Calculated properties

H transfer to the surface (AlH(CH<sub>3</sub>)<sub>2</sub>* → Al(CH<sub>3</sub>)<sub>2</sub>* + H*) on the Al-terminated Al<sub>3</sub>Ta(110) slab with a preadsorbed Ta layer of 17.9 atoms nm⁻², supercell area of 1.4 nm² by rev-vdW-DF2 → breaking Al-H bond distance at the TS 2.07 Å, absolute value of the transition-state imaginary frequency, frozen slab 345 1/cm, transition-state net Bader charge of the adsorbate -0.55 e, ZPVE correction to the forward barrier height -0.04 eV
cleavage of AlH<sub>3</sub>I* into AlH<sub>2</sub>I* and H* on Al/Cu-terminated η2-CuAl(001) (setting with b shortest and a longest) by rev-vdW-DF2 → breaking Al-H bond distance at the TS 2.65 Å, absolute value of the transition-state imaginary frequency, frozen slab 316 1/cm, transition-state net Bader charge of the adsorbate -0.96 e, ZPVE correction to the forward barrier height -0.07 eV
reaction AlH3(N(CH3)3)* → AlH2(N(CH3)3)* + H* on Al/Ir-terminated IrAl(110) precovered with 2.9 PF3 per nm², supercell area of 1.02 nm² by rev-vdW-DF2 → breaking Al-H bond distance at the TS 2.76 Å, absolute value of the transition-state imaginary frequency, frozen slab 391 1/cm, transition-state net Bader charge of the adsorbate 0.86 e, ZPVE correction to the forward barrier height -0.04 eV
reaction AlH<sub>3</sub>I* + Cu* → AlH<sub>2</sub>I* + CuH* on Al/Cu-terminated θ-CuAl<sub>2</sub>(101) by rev-vdW-DF2 → breaking Al-H bond distance at the TS 3.26 Å, H···Cu distance in the TS geometry (bond making) 2.10 Å, absolute value of the transition-state imaginary frequency, frozen slab 320 1/cm, transition-state net Bader charge of the adsorbate -1.52 e, ZPVE correction to the forward barrier height -0.07 eV
H loss from surface-bound AlH<sub>2</sub>(acac) on Mo(110), yielding AlH(acac)* and H*, acac: acetylacetonate by rev-vdW-DF2 → breaking Al-H bond distance at the TS 2.23 Å, absolute value of the transition-state imaginary frequency, frozen slab 424 1/cm, transition-state net Bader charge of the adsorbate -1.49 e, ZPVE correction to the forward barrier height -0.06 eV